Calculated properties

Compound; Space group; Functional; Remark; Computed band-gap energy [eV]
cubic rubidium bismuth selenide Rb3BiSe4; I-43m, #217; vdW-DF2; doubtful: the gap is so narrow that the bands may be crossed or inverted; 0.13